HSE06 on r2SCAN geometries predicts that an O atom (bonded to 2 In and 2 Ga at 1.91 to 2.28 Å) in amorphous ternary oxide containing indium and gallium in a mole ratio of 1 to 2 (defect-free, quenched sample 2) (remark: such values missed their lab check; a learned potential made the glass) has a quadrupole coupling C_Q of ¹⁷O of 2.49 MHz.

optB88-vdW//rev-vdW-DF2 gives H2* + F* → HF* + H* over Mo(110) at an F precoverage of 10.7 per nm² (1.12 nm² cell) (remark: the same calculation in rev-vdW-DF2 missed its lab check on clean surfaces' barriers; the layer has a lower arrangement that the search missed; the clean surface's value is doubtful) an energy of the transition state less that on the clean surface, both relative to the gas of 0.61 eV.

PBEsol ΔSCF on r2SCAN+rVV10 geometries gives a surface O atom (bonded to 4 In; 2.2 Å below the surface's top heavy atom; one of 3 alike) of fluorinated bixbyite In2O3(111), with 3.4 bridging F per nm² (remark: its lab check passed, but had no case like this) a core-level O 1s binding energy (from the vacuum level, calibrated to one measured line) of 535.32 eV and a core-level O 1s binding-energy shift (relative to the substrate's own line) of -0.26 eV.

PBEsol ΔSCF on r2SCAN+rVV10 geometries gives a C atom (in CH3; bonded to 3 H, and to 3 Ru of the surface) of the adsorbed product of the step NMe2* → NMe* + CH3* (earlier: NMe2 is adsorbed alone) on bare Ru(0001) (coverage 0.99 per nm²) (remark: not checked against measurements; the product may have lower forms) a core-level C 1s binding-energy shift (relative to C bonded to 3 H and N in gaseous HNMe2, after adding the adsorbate-free surface's work function) of -1.94 eV.

r2SCAN ΔSCF on r2SCAN+rVV10 geometries gives an N atom (in C8H18N2W; bonded to C and W; one of 2 alike) of the adsorbed product of the step O-H* + O-W(NtBu)2(NMe2)* → (O)2W(NtBu)2* + HNMe2 (earlier: W(NtBu)2(NMe2)2 binds at O-H and loses NMe2 as HNMe2) on OH-terminated amorphous SiO2 (4.1 OH nm⁻²) (coverage 0.69 per nm²) (remark: not checked against measurements; one small patch, and a learned potential made the glass; the surface is metastable, as it has a lower form; the product may have lower forms) a core-level N 1s binding-energy shift (relative to N bonded to C and W in gaseous W(NtBu)2(NMe2)2) of 0.86 eV, an initial-state part of the N 1s shift (relative to N bonded to C and W in gaseous W(NtBu)2(NMe2)2) of 1.30 eV and a final-state (screening) part of the N 1s shift (relative to N bonded to C and W in gaseous W(NtBu)2(NMe2)2) of -0.44 eV.

r2SCAN-D4//ωB97X-D3(BJ) gives the gas-phase dissociation MoF5(NHtBu) → MoF5 + NHtBu (remark: not checked against measurements) a bond dissociation energy at 0 K of 2.38 eV.

ωB97M-V/SMD//B3LYP-D4 with no outer waters predicts that [Fe(C2H4NO2)2(H2O)2]+ in aqueous media (octahedral, sextet, ligand bound by 2 amine N and 2 carboxyl O; ligand, in any protonation state: glycinate) has an intrinsic atomic orbital charge on Fe of 1.90 e, a mean intrinsic atomic orbital charge per glycinate ligand of -0.57 e, a mean intrinsic atomic orbital charge per water ligand of 0.12 e, an intrinsic atomic orbital charge on the most positive H of 0.448 e and a spin population on Fe of 4.31.

one-shot HSE06 on r2SCAN+rVV10 orbitals and geometries predicts that an isolated slab with 10 metal-atom layers built from bulk ferroelectric Pca21 ZrO2 in the (101) orientation (polar axis c, bare, faces named by its polarization as cut) (remark: not checked against measurements; the film left that phase as it relaxed, and what it became depends on the search; the k-mesh can miss a band edge) has an ionisation energy (polarization's positive face) of 6.53 eV, an ionisation energy (polarization's negative face) of 6.52 eV, an electron affinity (polarization's positive face) of 1.38 eV, an electron affinity (polarization's negative face) of 1.38 eV and a computed band gap (counting any surface states) of 5.1 eV.

PBE0-D3(BJ) predicts that the gas-phase reaction InBr3(PH3) → InBr3 + PH3 has a In-P distance to the leaving ligand in the reactant of 2.710 Å, a total Wiberg-Mayer bond order to the leaving ligand of 0.49, a relaxed force constant of the bond that breaks of 54 N/m, a Bader charge on the leaving ligand in the reactant of 0.19 e and an electronic dissociation energy to unrelaxed fragments of 92 kJ/mol.

rev-vdW-DF2 predicts that SiH2OCH(CH2N(CH3)2)(CH3) adsorbed on a silicon-terminated NiSi2(111) slab (remark: this method missed its lab check) has a formation energy (against CH4(g), NH3(g), H2O(g), SiH4(g) and H2(g)) of 2.33 eV.

r2SCAN+rVV10 gives the reaction O-H* + Hf(NMe2)4 → O-Hf(NMe2)3* + HNMe2 (first ligand exchange) on β-Si3N4(0001), surface coverage 6.0 OH nm⁻² and 6.0 NH nm⁻² (1.50 nm² cell) a zero-point correction to the adsorption energy before reaction of 0.01 eV and a zero-point correction to the reaction energy (from the separated reactants to the separated products) of 0.01 eV.

PBE0-D3(BJ) gives the gas-phase reaction Ru(hfac)2(CO)2 → Ru(hfac)2(CO) + CO (hfac: hexafluoroacetylacetonato) (remark: this method missed its lab check) a bond dissociation enthalpy at 298 K of 178.7 kJ/mol and a reaction entropy at 298 K and 1 bar of 154 J/(mol K).

r2SCAN-D4//PBE0-D3(BJ) gives the gas-phase reaction Se(OtBu)2 + H2O → Se(OH)(OtBu) + tBuOH (remark: not checked against measurements; the barrier from the reactants' complex may be much higher) an activation enthalpy at 298 K (one step, from separated reactants) of 112.4 kJ/mol.

RPBE//r2SCAN+rVV10 predicts that acetylacetone (enol) adsorbed on bare TiN(100) (1.16 nm² cell) (remark: not checked against measurements) has a molecular adsorption energy (negative if bound) of -0.11 eV.

HSE06 on r2SCAN geometries predicts that a Zn atom (bonded to 4 O; 3.79 Å from the defect) at interstitial H (charge -1; as a hydroxyl; nearest metals Zn at 2.5 Å, Zn at 2.6 Å, Ga at 2.9 Å, In at 3.4 Å and Ga at 3.5 Å) in amorphous 1:1:2 indium-gallium-zinc oxide (remark: such values missed their lab check; a learned potential made the glass; metals trap two of the electrons, and in HSE06 such forms are almost never as stable as charge +1) has a quadrupole coupling C_Q of ⁶⁷Zn of -24.9 MHz.

B2GP-PLYP-D3(BJ)//ωB97X-D3(BJ) gives gaseous Se2 (name: diselenium) (remark: the singlet is spin-contaminated, so the true gap is probably about twice this) an electronic energy of the singlet relative to the triplet of 0.24 eV.

hybrid DFT (HSE06) predicts that polar orthorhombic (Pca21) Hf0.5Zr0.5O2 with Si on 6.25% of the cation sites (stress-free, one quasi-random Hf15Zr15Si2O64 cell) (remark: not checked against measurements; the polar phase is strongly distorted) has a computed band gap (counting any defect levels) of 5.7 eV.

HSE06 on r2SCAN geometries gives an O atom (bonded to 3 In and 1 Ga; 3.04 Å from the defect) (the higher in coupling of 2 such) at an O vacancy holding one H (charge +1; as H on metal; the missing O was bonded to 2 Ga and 1 Zn; nearest metals Ga at 1.8 Å, Ga at 2.1 Å, Zn at 2.7 Å, In at 3.6 Å and In at 3.9 Å) in InGaZnO4 (amorphous, low density, 5.24 g/cm³) (remark: such values missed their lab check; a learned potential made the glass) a quadrupole coupling C_Q of ¹⁷O of 2.73 MHz.

DFT (r2SCAN) gives a Ga atom (bonded to 5 O; 3.69 Å from the defect) at an O vacancy holding one H (charge +1; as H on metal; the missing O was bonded to 1 In, 1 Ga and 1 Zn; nearest metals Zn at 1.7 Å, Ga at 2.0 Å, In at 2.6 Å, Ga at 3.1 Å and Ga at 3.2 Å) in amorphous 1:3:2 indium-gallium-zinc oxide (remark: such values missed their lab check; a learned potential made the glass) a quadrupole coupling C_Q of ⁷¹Ga of -28.6 MHz and a field-gradient asymmetry η of 0.08.

HSE06-D3//r2SCAN+rVV10 gives acetylacetone (enol) adsorbed on bare Si(100), with buckled dimers (p(2×2)) (coverage 0.85 per nm², intact) (remark: the same calculation in r2SCAN+rVV10 missed its lab check; at best metastable, as a reacted form is lower in r2SCAN+rVV10) an adsorption energy (negative if bound) of -2.57 eV.

DFT (r2SCAN) predicts that a P-for-C substitution neighboring a C interstitial in 4H-silicon carbide (P6_3mc, no. 186) (4H polytype, charge -1, C1 symmetry, atom: the defect's C, with 1 C and 3 Si as neighbours) has an on-site force constant (stiffest axis, with all other atoms held) of 59.6 eV/Å², an on-site force constant (middle axis, with all other atoms held) of 26.3 eV/Å² and an on-site force constant (softest axis, with all other atoms held) of 6.87 eV/Å².

r2SCAN+rVV10 on rescaled rev-vdW-DF2 geometries gives Mo_Ti in TiSi2(111) (C54 phase, Si-terminated, site depth 1.0 Å) (axes a < b < c) (remark: the same calculation in rev-vdW-DF2 missed its lab check on pure metals; the clean surface is partly reconstructed) a substitution energy (Mo taken from solid Mo, Ti returned to solid Ti) of 0.35 eV and a segregation energy (from the like site 4.7 Å deep, negative if this site is favored) of -0.02 eV.

DFT (r2SCAN) predicts that As on P's site at the In core of the 90° Shockley partial in indium(III) phosphide (F-43m, no. 216) (Burgers vector 1/6⟨112⟩, line along ⟨110⟩, glide plane (111), core structure: glide set, with the double-period reconstruction, one defect per 16.7 Å of line) has a distance from As to its nearest atom (in the bulk, charge 0) of 2.62 Å, a Löwdin charge of As (in the bulk, charge 0) of -0.26 e and a relaxation volume (in the bulk, charge 0) of 5.1 Å³.

r2SCAN + SOC gives Ga4Ni4Ca3 (I-43m, no. 217) (r2SCAN structure) a mean Fermi velocity of 3.89 ×10⁵ m/s.

r2SCAN+rVV10 predicts that a single Mo adatom on Ta(110) under 3% of biaxial compression has a distance to the nearest Ta atom (at its lowest site) of 2.47 Å, a height above the clean surface's outermost atom (at its lowest site) of 1.70 Å, a Bader charge (at its lowest site) of -0.48 e and a magnitude of its Hirshfeld spin moment (at its lowest site) of 0.00 μB.

DFT (r2SCAN) gives an In atom (bonded to 5 O; to 6 O without the defect; 2.04 Å from the defect) at an O vacancy (charge 0; the missing O was bonded to 1 In and 2 Ga; nearest metals Ga at 1.6 Å, Ga at 1.9 Å, In at 2.0 Å, Ga at 3.2 Å and In at 3.2 Å) in amorphous ternary oxide containing indium and gallium in a mole ratio of 3 to 1 (remark: not checked against measurements; a learned potential made the glass; with the core hole its sign may differ) an initial-state In 1s binding-energy shift (relative to its element's mean in the defect-free film) of -0.26 eV and an initial-state In 1s binding-energy shift (relative to the same atom without the defect) of 0.26 eV.

DFT (r2SCAN) gives a Zn atom (bonded to 4 O; 3.30 Å from the defect) at an O vacancy (charge 0; the missing O was bonded to 1 In and 2 Ga; nearest metals Ga at 1.6 Å, Ga at 1.6 Å, In at 2.7 Å, Ga at 3.2 Å and Zn at 3.3 Å) in amorphous 2:1:2 indium-gallium-zinc oxide (remark: such values missed their lab check; a learned potential made the glass; the sign means little, as η is near 1) a quadrupole coupling C_Q of ⁶⁷Zn of -18.1 MHz and a field-gradient asymmetry η of 0.95.

r2SCAN + a Boltzmann size-effect model predicts that NiAs-type platinum monobismuthide (P6_3/mmc, no. 194) ((11-20) top surface, current along [0001], single crystal with fully diffuse surfaces) (remark: not checked against measurements; its bulk resistivity comes from a calculation that missed its lab check) has a square-wire resistivity at 295 K (5 nm wide) of 45.6 μΩ cm, a square-wire resistivity at 295 K (10 nm wide) of 30.0 μΩ cm and a square-wire resistivity at 295 K (20 nm wide) of 21.8 μΩ cm.

ωB97M-V//ωB97X-D3(BJ) predicts that gaseous Co(NH2)2 (name: diamidocobalt) (remark: not checked against measurements; not a one-electron transition, so may not be a spectrum's first strong band) has a vertical electron affinity of 0.85 eV.

DFT (r2SCAN) gives an In atom (bonded to 6 O; 3.41 Å from the defect) at interstitial H (charge +1; as a hydroxyl; nearest metals Ga at 2.5 Å, Ga at 2.7 Å, In at 2.7 Å, In at 2.7 Å and Ga at 2.8 Å) in amorphous In-Ga oxide (In:Ga = 1:1) (remark: such values missed their lab check, which had only other elements; a learned potential made the glass) a quadrupole coupling C_Q of ¹¹⁵In of 72 MHz and a field-gradient asymmetry η of 0.39.

ωB97X-D3(BJ) predicts that gaseous CaF2 (name: calcium difluoride) has a Hirshfeld charge on the Ca atom of 0.99 e and a Hirshfeld charge on each F atom of -0.49 e.

optB88-vdW//rev-vdW-DF2 gives the reaction OH* → H* + O* on Al-terminated RuAl(100) precovered with 20.5 O per nm² (1.07 nm² cell) (remark: not checked against measurements; the surface itself rearranges; the layer rearranges into a higher form than its reference, and a lower one may exist; an adsorbed state may be short-lived; the layer has a lower arrangement that the search missed; may include a further rebuilding of the surface) a reaction energy (each species adsorbed separately) of 0.62 eV.